Calculated properties

[DFT-r2SCAN] amorphous InGaZnO4, O atom (bonded to 3 In and 1 Zn; to 2 In and 1 Zn without the defect; 2.51 Å from the defect) at interstitial H (charge -1; as H on metal; nearest metals In at 1.9 Å, In at 2.2 Å, Ga at 2.6 Å, Ga at 2.6 Å and Zn at 2.8 Å) (remark: such values missed their lab check; a learned potential made the glass; usually not the lowest form at this charge): ¹⁷O quadrupole coupling C_Q (eQV_zz/h) = 1.95 MHz, quadrupole asymmetry parameter η = 0.77